formula & system & method & remark & result \\
\hline
H–I bond scission in adsorbed HI to give adatoms on fluorine-precovered Mo(110) (10.7 F atoms/nm²) & lateral cell area: 1.12 nm² & RPBE//rev-vdW-DF2 & an adsorbed state may be short-lived; the layer has a lower arrangement that the search missed; the layer rearranges into a higher form than its reference, and a lower one may exist; the saddle is mainly another motion than the bond's breaking; the reactant is unbound in this method, so this means little; the top lies below the separated reactants or products & E_TS − E_IS, with the adsorbed reactant as initial state -0.19 eV \\
O interstitial in the interfacial region of Al2O3 on As-terminated (001) In0.5Ga0.5As & 0.0 Å into the amorphous Al2O3 from interface 1, the upper As-terminated (001) face of In0.5Ga0.5As against Al2O3, bonded to 2 Al + 1 Ga at charge 0, bonded to 2 Al at charge -2 & HSE06 & one site in one model; the defect moves or rebonds away from this site & net spin magnetic moment in charge state -2 0.00 μ_B; shortest bond length of the O atom, to Al, charge state -2 1.668 angstrom; intrinsic atomic orbital charge, O atom, q = -2 -0.97 e \\
monoclinic zirconia & F_i–Nb_Zr, charge -2, spin 1, about C1 symmetry, nucleus: O with 2 Zr at 2.01 to 2.03 Å and 1 Nb at 2.10 Å, 2.1 Å from the atom with the most spin & r2SCAN on HSE06 geometries & - & net spin within the atom's Voronoi cell 0.060 electrons \\
reaction Si(SiH3)2(OH)-SiH3 + OH⁻ (Si-Si cleavage, aqueous, Si cluster model) & 1 M etchant, 2 more waters treated explicitly, associative channel & ωB97M-V/C-PCM//B3LYP-D4 & this method missed its lab check; the change with temperature is unreliable & log10 of the Eyring rate constant per bond (s⁻¹) at 80 °C and 1 M etchant 4.5 \\